C4H20FO4P (space group I41/a, No. 88) | r2SCAN+rVV10 | mean electron mass 0.55 m_e
AuAs2F12 (space group P-1, No. 2) | r2SCAN+rVV10 | mean spins with what they induce (Au) 1 μB
Sn2Ti6P (space group P-62m, No. 189) | r²SCAN | mean Bader charge (Ti) 0.99 e | mean Bader charge (Sn) -1.74 e | mean Bader charge (P) -2.46 e
Cu2CeLiP2 (space group P-3m1, No. 164) | r²SCAN | interband ε2 (0.5 eV) 4.7 | interband ε2 (0.75 eV) 3.6 | interband ε2 (1 eV) 7.5 | interband ε2 (1.25 eV) 13 | interband ε2 (1.5 eV) 17 | interband ε2 (2 eV) 18
MnCo3P4 (space group Pm) | r²SCAN | site moments (Mn) 1.04 μB
TiCaGe2O7 (space group C2, No. 5) | r²SCAN | electron mass (at 23° from the normal to the ab plane) 3.8 m_e | electron mass (at 8° from [10−1]) 5.8 m_e | electron mass (along b) 12 m_e
MoRb2BrCl6 (space group P1, No. 1) | r2SCAN+U+rVV10 | effective density of valence states at 300 K 3.5e+20 per cm³ | distance to the next valence band of its spin 0.08 eV | distance to the valence top of the other spin 0.48 eV
Mo3Ta4Ti4 (space group C2/m, No. 12) | r²SCAN | plasma frequency 3.45 eV | rms Fermi velocity 2.80 ×10⁵ m/s | resistivity times mean free path 12.7 ×10⁻¹⁶ Ω m² | lowest plasma frequency 2.54 eV | highest plasma frequency 4.22 eV | resistivity times mean free path along best axis 8.59 ×10⁻¹⁶ Ω m²